DFT-r2SCAN gives Nb solute atom at the Σ9 (221) symmetric tilt grain boundary about the [1-10] axis in body-centred cubic Mo (solute swapped for a Mo atom 0.6 Å from the plane of the boundary, one per 0.89 nm² of boundary area) (remark: this method missed its lab check) a segregation energy ΔE_seg from a bulk Mo substitutional site (negative if bound) of -0.01 eV.